Calculated properties

[DFT (r2SCAN)] amorphous Ga-Zn oxide (Ga:Zn = 1:5), Zn atom (bonded to 4 O; to 3 O without the defect; 2.50 Å from the defect) at interstitial H (charge -1; as a hydroxyl; nearest metals Zn at 2.5 Å, Zn at 2.5 Å, Zn at 2.6 Å, Zn at 2.6 Å and Zn at 2.9 Å) (remark: not checked against measurements; a learned potential made the glass; it may ionize in a larger cell; metals trap two of the electrons, and in HSE06 such forms are almost never as stable as charge +1; includes a lasting rearrangement of the glass; without the cell's charged background, about 0.2 eV higher per unit of positive charge; with the core hole its sign may differ): initial-state Zn 1s binding-energy shift (relative to its element's mean in the defect-free film) = -0.29 eV, initial-state Zn 1s binding-energy shift (relative to the same atom without the defect) = -0.94 eV
[DFT (r2SCAN)] amorphous In-Zn oxide (In:Zn = 1:2), Zn atom (bonded to 4 O; 3.80 Å from the defect) (the higher in shift of 2 such) at an O vacancy holding one H (charge +1; as H on metal; the missing O was bonded to 2 In and 2 Zn; nearest metals Zn at 1.9 Å, In at 2.0 Å, Zn at 2.3 Å, In at 2.4 Å and Zn at 3.3 Å) (remark: not checked against measurements; a learned potential made the glass; without the cell's charged background, about 0.2 eV higher per unit of positive charge; with the core hole its sign may differ): initial-state Zn 1s binding-energy shift (relative to its element's mean in the defect-free film) = -0.07 eV, initial-state Zn 1s binding-energy shift (relative to the same atom without the defect) = -0.11 eV
[DFT (r2SCAN)] amorphous In-Zn oxide (In:Zn = 1:3), Zn atom (neighbours O at 1.93, 1.97, 2.06 and 2.09 Å; nearest metal Zn at 3.01 Å; 2.94 Å from the defect) at an O vacancy (charge +2; the missing O was bonded to 4 Zn; nearest metals Zn at 1.5 Å, Zn at 1.9 Å, Zn at 2.8 Å, Zn at 2.9 Å and Zn at 3.0 Å) (remark: not checked against measurements; a learned potential made the glass; includes a lasting rearrangement of the glass; without the cell's charged background, about 0.2 eV higher per unit of positive charge; with the core hole its sign may differ): initial-state Zn 1s binding-energy shift (relative to its element's mean in the defect-free film) = 0.16 eV, initial-state Zn 1s binding-energy shift (relative to the same atom without the defect) = 0.47 eV
[DFT (r2SCAN)] amorphous In-Zn oxide (In:Zn = 1:5), Zn atom (bonded to 4 O; 3.86 Å from the defect) at interstitial H (charge -1; as a hydroxyl; nearest metals Zn at 2.4 Å, Zn at 2.5 Å, Zn at 2.7 Å, Zn at 2.8 Å and In at 2.8 Å) (remark: not checked against measurements; a learned potential made the glass; it may ionize in a larger cell; metals trap two of the electrons, and in HSE06 such forms are almost never as stable as charge +1; includes a lasting rearrangement of the glass; without the cell's charged background, about 0.2 eV higher per unit of positive charge; with the core hole its sign may differ): initial-state Zn 1s binding-energy shift (relative to its element's mean in the defect-free film) = 0.26 eV, initial-state Zn 1s binding-energy shift (relative to the same atom without the defect) = 0.07 eV
[DFT (r2SCAN)] non-crystalline Ga-Zn oxide of metal composition Ga:Zn = 1:2, Zn atom (bonded to 4 O; 3.60 Å from the defect) at interstitial H (charge +1; as a hydroxyl; nearest metals Zn at 2.5 Å, Ga at 2.5 Å, Zn at 2.6 Å, Zn at 2.9 Å and Zn at 3.1 Å) (remark: not checked against measurements; a learned potential made the glass; without the cell's charged background, about 0.2 eV higher per unit of positive charge; with the core hole its sign may differ): initial-state Zn 1s binding-energy shift (relative to its element's mean in the defect-free film) = -0.34 eV, initial-state Zn 1s binding-energy shift (relative to the same atom without the defect) = 0.09 eV
[DFT (r2SCAN)] non-crystalline In-Zn oxide of metal composition In:Zn = 2:1, Zn atom (bonded to 4 O; 3.92 Å from the defect) at interstitial H (charge +1; as a hydroxyl; nearest metals Zn at 2.4 Å, Zn at 2.5 Å, Zn at 2.5 Å, In at 2.8 Å and Zn at 2.9 Å) (remark: not checked against measurements; a learned potential made the glass; without the cell's charged background, about 0.2 eV higher per unit of positive charge; with the core hole its sign may differ): initial-state Zn 1s binding-energy shift (relative to its element's mean in the defect-free film) = 0.00 eV, initial-state Zn 1s binding-energy shift (relative to the same atom without the defect) = 0.15 eV